Compound	Symmetry	Functional	Electron band mass [m0]
CsKFe2S4	C2	r²SCAN+rVV10	4.80
RbPrBeF6	P2_1/m	r2SCAN meta-GGA	0.90